When SiH₂Cl₂* on Si-terminated PtSi(011) (b < a < c) at a preadsorbed F coverage of 5.1 nm⁻² (surface cell area 1.58 nm²) is calculated with r²SCAN+rVV10//rev-vdW-DF2 (remark: the same calculation in rev-vdW-DF2 missed its lab check on clean surfaces), the energy of adsorption (negative = exothermic) is -0.42 eV and the E_ads − E_ads(clean surface), positive if weaker is -0.02 eV.

When a threefold-coordinated Ga atom with one dangling bond and three N neighbours, near the interface between SiO₂ and the polar faces of Al₀.₂₅Ga₀.₇₅N (0.6 Å into the Al0.25Ga0.75N from interface 1, the metal face, (0001), of Al0.25Ga0.75N against SiO2, total charge 0, reaction: among the atoms of Ga• + H2O, a step that breaks Ga-O and O-H and forms Al-O, Ga-H, Ga-O and Ga-O) is calculated with HISS (remark: one path at one site in one model; a more direct path may be much lower; an end point may not be fully relaxed; may include a change elsewhere in the stack; more than one step, with one saddle converged; the reactants have a lower arrangement; no saddle lies above both ends; not checked against measurements), the Ea (forward) is 1.97 eV.